Mo2Ru3 (space group P3m1) by DFT (r2SCAN) => volume 14.4 A^3/atom